Computed values

amorphous InGaZnO4 (cooled at 3 K/ps), Ga atom (bonded to 5 O; 3.42 Å from the defect) at an O vacancy (charge +2; the missing O was bonded to 3 In and 1 Zn; nearest metals In at 2.2 Å, In at 2.3 Å, In at 2.6 Å, Zn at 2.7 Å and Ga at 3.1 Å) by HSE06 on r²SCAN geometries (remark: such values missed their lab check; a learned potential made the glass; the sign means little, as η is near 1) → quadrupole coupling C_Q of ⁷¹Ga 22.6 MHz